Calculated properties

Q: What does rev-vdW-DF2 give for 2-atom Fe cluster on clean Ge(100), p(2×2) asymmetric-dimer reconstruction (minimum-energy geometry found, adsorbate–surface reaction allowed) (remark: the same calculation in r2SCAN+rVV10 missed its lab check; an atom lies within the surface; it reacts with the surface, and a lower structure may well be missing)?
A: The energy per atom relative to the bulk metal is 1.07 eV and the binding energy per atom against free atoms (positive if bound) is 3.97 eV.

Task: estimate the r²SCAN+rVV10 result for the GaN(10-10)-supported Mg_3 cluster (bare support) (lowest-energy structure found, unreacted with the surface) (remark: this method missed its lab check).
Answer: energy per atom relative to the bulk metal -0.10 eV and binding energy per atom against free atoms (positive if bound) 1.91 eV

Q: What does r²SCAN+rVV10 give for the TiC(100)-supported Pd_2 cluster (bare support) (lowest-energy structure found, unreacted with the surface) (remark: this method missed its lab check; this method wrongly makes the bulk metal magnetic)?
A: The energy per atom relative to the bulk metal is 0.70 eV.

Task: estimate the GGA-PBEsol result for a cluster of 5 cobalt atoms on the otherwise adsorbate-free (110) face of rutile TiO2 (lowest-energy structure found, unreacted with the surface) (remark: the same calculation in r2SCAN+rVV10 missed its lab check; depends on the slab's thickness).
Answer: energy per atom relative to the bulk metal 1.73 eV and binding energy per atom against free atoms (positive if bound) 4.09 eV

Task: estimate the rev-vdW-DF2 result for Nb_2 cluster on monolayer WS2 (lowest-energy structure found, unreacted with the surface) (remark: the same calculation in r2SCAN+rVV10 missed its lab check).
Answer: energy per atom relative to the bulk metal 3.55 eV

Task: estimate the r²SCAN+rVV10 result for Nb_3 cluster on the clean m-HfO2(-111) surface (lowest-energy structure found, unreacted with the surface) (remark: this method missed its lab check).
Answer: energy per atom relative to the bulk metal 2.24 eV and binding energy per atom against free atoms (positive if bound) 4.52 eV

Q: What does GGA-PBEsol give for the GaAs(110)-supported Mo_2 cluster (bare support) (minimum-energy geometry found, adsorbate–surface reaction allowed) (remark: the same calculation in r2SCAN+rVV10 missed its lab check; an atom lies within the surface; it reacts with the surface, and a lower structure may well be missing)?
A: The energy per atom relative to the bulk metal is 1.94 eV.

Task: estimate the r²SCAN+rVV10 result for Pd_2 cluster on monolayer MoTe2 (lowest-energy structure found, unreacted with the surface) (remark: this method missed its lab check; this method wrongly makes the bulk metal magnetic).
Answer: energy per atom relative to the bulk metal 1.67 eV